[PBE0-D3(BJ)/SMD//B3LYP-D4 with no outer waters] aqueous conversion of [Cu(H2P2O7)(H2O)5] (octahedral, doublet, ligand bound by 1 phosphoryl O, protonated at phosphoryl O ×2) to [Cu(H2P2O7)(H2O)3] (square pyramidal, doublet, ligand bound by 2 phosphoryl O, protonated at phosphoryl O ×2), balanced by liquid water; ligand, in any protonation state: pyrophosphate (remark: not checked against measurements): change in standard Gibbs free energy at 25 °C = -14.0 kJ/mol
[ωB97M-V/SMD//B3LYP-D4 with 12 explicit outer waters and a learned potential's vibrations] aqueous conversion of [RuF(OH)2(H2O)3]⁺ (octahedral, triplet) to [RuOF(H2O)4]⁺ (octahedral, triplet), balanced by liquid water (remark: not checked against measurements; unsure by about 10 kJ/mol): change in standard Gibbs free energy at 25 °C = 1.0 kJ/mol
[ωB97M-V/SMD//B3LYP-D4 with 12 explicit outer waters and a learned potential's vibrations] aqueous conversion of [CoCl5(OH)]³⁻ (octahedral, singlet) to [CoCl5(OH)]³⁻ (octahedral, quintet) (remark: not checked against measurements; unsure by about 10 kJ/mol; a closed shell was kept, though an open one is lower; a species often fell apart among outer waters): change in standard Gibbs free energy at 25 °C = 19.0 kJ/mol
[PBE0-D3(BJ)/SMD//B3LYP-D4 with no outer waters] aqueous conversion of [SnF(OH)(H2O)2] (seesaw, singlet) to [SnF(OH)] (bent, singlet), balanced by liquid water (remark: not checked against measurements): change in standard Gibbs free energy at 25 °C = 8.5 kJ/mol
[r2SCAN-D4/SMD//B3LYP-D4 with no outer waters] aqueous conversion of [Cu(C2H4N4)(OH)(H2O)3]⁺ (square pyramidal, doublet, ligand bound by 1 ring N, protonated at ring N) to [Cu(C2H3N4)(H2O)4]⁺ (square pyramidal, doublet, ligand bound by 1 ring N), balanced by liquid water; ligand, in any protonation state: 3-amino-1,2,4-triazole (remark: not checked against measurements): change in standard Gibbs free energy at 25 °C = 12.9 kJ/mol
[PBE0-D3(BJ)/SMD//B3LYP-D4 with no outer waters] aqueous conversion of [Hg(NH3)(OH)(H2O)2]⁺ (distorted seesaw, singlet) to [Hg(NH3)(OH)]⁺ (linear, singlet), balanced by liquid water (remark: not checked against measurements): change in standard Gibbs free energy at 25 °C = -11.3 kJ/mol
[r2SCAN-D4/SMD//B3LYP-D4 with no outer waters] aqueous conversion of [Ru(HO2)2(OH)2(H2O)2] (octahedral, triplet, ligand bound by 2 O, protonated at O ×2) to [Ru(HO2)(O2)(OH)(H2O)2] (trigonal bipyramidal, singlet, ligand bound by 2 O, protonated at O), balanced by liquid water; ligand, in any protonation state: peroxide (remark: not checked against measurements): change in standard Gibbs free energy at 25 °C = 10.5 kJ/mol
[ωB97M-V/SMD//B3LYP-D4 with 12 explicit outer waters and a learned potential's vibrations] aqueous conversion of [Hf(HPO4)(H2PO4)(OH)(H2O)3] (pentagonal bipyramidal, singlet, ligand bound by 3 phosphoryl O, protonated at phosphoryl O ×3) to [Hf(HPO4)(H2PO4)(OH)(H2O)4] (dodecahedral, singlet, ligand bound by 3 phosphoryl O, protonated at phosphoryl O ×3), balanced by liquid water; ligand, in any protonation state: phosphate (remark: not checked against measurements; unsure by about 10 kJ/mol): change in standard Gibbs free energy at 25 °C = 20.0 kJ/mol
[PBE0-D3(BJ)/SMD//B3LYP-D4 with no outer waters] aqueous conversion of [Ge(OH)(H2O)3]⁺ (seesaw, singlet) to [Ge(OH)(H2O)2]⁺ (trigonal pyramidal, singlet), balanced by liquid water (remark: not checked against measurements): change in standard Gibbs free energy at 25 °C = -7.7 kJ/mol
[PBE0-D3(BJ)/SMD//B3LYP-D4 with no outer waters] aqueous conversion of [ScCl2(H2O)5]⁺ (pentagonal bipyramidal, singlet) to [ScCl2(H2O)4]⁺ (octahedral, singlet), balanced by liquid water (remark: not checked against measurements): change in standard Gibbs free energy at 25 °C = -21.6 kJ/mol
[LC-ωPBE-D3(BJ)/SMD//B3LYP-D4 with no outer waters] the aqueous conversion of [Zn(CH5N)(H2O)5]²⁺ (octahedral, singlet, ligand bound by 1 amine N) to [Zn(CH5N)(H2O)4]²⁺ (trigonal bipyramidal, singlet, ligand bound by 1 amine N), balanced by liquid water; ligand, in any protonation state: methylamine (remark: not checked against measurements): change in standard Gibbs free energy at 25 °C = -2.4 kJ/mol
[LC-ωPBE-D3(BJ)/SMD//B3LYP-D4 with no outer waters] the aqueous conversion of [Hf(HPO4)(H2O)6]²⁺ (dodecahedral, singlet, ligand bound by 2 phosphoryl O, protonated at phosphoryl O) to [Hf(HPO4)(H2O)7]²⁺ (tricapped trigonal prismatic, singlet, ligand bound by 2 phosphoryl O, protonated at phosphoryl O), balanced by liquid water; ligand, in any protonation state: phosphate (remark: not checked against measurements): change in standard Gibbs free energy at 25 °C = 36.5 kJ/mol
[ωB97M-V/SMD//B3LYP-D4 with no outer waters] the aqueous conversion of [HfCl2(H2O)5]²⁺ (distorted pentagonal bipyramidal, singlet) to [HfCl2(H2O)6]²⁺ (dodecahedral, singlet), balanced by liquid water (remark: not checked against measurements): change in standard Gibbs free energy at 25 °C = -2.9 kJ/mol
[PBE0-D3(BJ)/SMD//B3LYP-D4 with no outer waters] aqueous conversion of [Sb(H2PO4)(OH)2(H2O)2] (roughly square pyramidal, singlet, ligand bound by 1 phosphoryl O, protonated at phosphoryl O ×2) to [Sb(H2PO4)(OH)2] (trigonal pyramidal, singlet, ligand bound by 1 phosphoryl O, protonated at phosphoryl O ×2), balanced by liquid water; ligand, in any protonation state: phosphate (remark: not checked against measurements): change in standard Gibbs free energy at 25 °C = -6.3 kJ/mol
[ωB97M-V/SMD//B3LYP-D4 with no outer waters] aqueous conversion of [Cu(NCS)(H2O)5]⁺ (octahedral, doublet, ligand bound by 1 N) to [Cu(NCS)(H2O)4]⁺ (square pyramidal, doublet, ligand bound by 1 N), balanced by liquid water; ligand, in any protonation state: thiocyanate (remark: not checked against measurements): change in standard Gibbs free energy at 25 °C = 4.3 kJ/mol
[PBE0-D3(BJ)/SMD//B3LYP-D4 with no outer waters] aqueous conversion of [Zr(HPO4)(H2PO4)(OH)(H2O)4] (pentagonal bipyramidal, singlet, ligand bound by 2 phosphoryl O, protonated at phosphoryl O ×3) to [Zr(HPO4)(H2PO4)(OH)(H2O)3] (pentagonal bipyramidal, singlet, ligand bound by 3 phosphoryl O, protonated at phosphoryl O ×3), balanced by liquid water; ligand, in any protonation state: phosphate (remark: not checked against measurements): change in standard Gibbs free energy at 25 °C = -15.7 kJ/mol